Calculated properties

LiCa7Ge3H3 (space group Pnma), H vacancy, site 4c at 0.25 0.25 0.04, in the growth that favours it most | r²SCAN with HSE06 band edges | formation energy for EF in the middle of the band gap 0.23 eV
hexagonal strontium monoaluminate (SrAl2O4) (space group No. 173), vacant oxygen site, growth environment most conducive to this defect, lattice site 6c (0.09, 0.37, 0.51) | r²SCAN with HSE06 band edges (remark: further charges may be stable) | formation energy for EF in the middle of the band gap -0.47 eV